DFT results

Crystal  Space group  System  Theory  Remark  Result
reaction Ni(acac)2* → Ni(CH3C(O)CC(CH3)O)(acac)* + H* on Al/Ni-terminated NiAl(110) precovered with 3.0 C2H5 per nm²  -  1.64 nm² cell, acac: acetylacetonate  harmonic transition-state theory on r²SCAN+rVV10//rev-vdW-DF2  the same calculation in rev-vdW-DF2 missed its lab check on clean surfaces' barriers; any barrier to entering the layer is left out; may be too fast, as any rise to the separated fragments isn't counted  log10 of the probability of reaction per impinging gas molecule at 300 °C, provided the layer does not block it -6.0
monoclinic HfO2  P21/c, No. 14  pair made of a Cu interstitial defect and Y incorporated on the Hf sublattice, charge -1, spin 1/2, about C1 symmetry, nucleus: Cu with 3 O at 1.94 to 2.19 Å and 4 Hf at 2.57 to 2.75 Å, part of the defect and with the most spin  DFT-HSE06  transition-metal guests' couplings missed their lab check; this charge is never the stable one  ⁶³Cu HFC principal component of least magnitude 1961 MHz; intermediate-magnitude principal value of the ⁶³Cu hyperfine tensor 2012 MHz; principal value of A(⁶³Cu) with the largest magnitude 2108 MHz; ⁶³Cu Fermi contact term due to core polarisation 7.00 MHz
low-cristobalite SiO2(101) covered with OCH3 at an areal density of 4.9 nm⁻²  -  surface O atom (bonded to 2 Si, and to Hf of the adsorbate; 2.2 Å below the adsorbate-free surface's top heavy atom) beside intact adsorbed HfCl4, surface concentration Γ = 0.61 nm⁻²  PBEsol ΔSCF on r²SCAN+rVV10 geometries  its lab check passed, but had no case like this  O 1s core-level binding energy (CLBE, from the surface's pre-adsorption vacuum level, aligned to one measured peak) 537.67 eV; binding energy offset of the oxygen 1s photoemission peak from the substrate's own peak 0.80 eV
the transition state for diffusion of O into the stepped Ru(10-15) surface  -  the most weakly bound atom of an adsorbed layer of 4.9 O atoms/nm² (5 per cell), with the others left on the surface, between its most stable site on the surface and that up to 2.15 Å deep  rev-vdW-DF2  -  largest shift in a host atom's position caused by all oxygen atoms in the cell 1.07 Å; energy needed to deform the host lattice to accommodate all O atoms in the cell 2.72 eV